First-principles data

## Ge2BiSbTe5 [R3m]
rev-vdW-DF2 results
computed ε(lowest unoccupied) − ε(highest occupied): 0.195 eV
computed maximum gap around the Fermi energy: 0.214 eV

## tetragonal Ti2AgZn [P4/mmm, tetragonal], (110) facet, 8.0-Å-thick slab
GGA-PBEsol results
N(E) within ~0.2 eV of EF: 1.019 states/eV per atom
spin polarization near the Fermi level: 4.06 %
maximum atom-resolved spin moment: 1.002 μ_B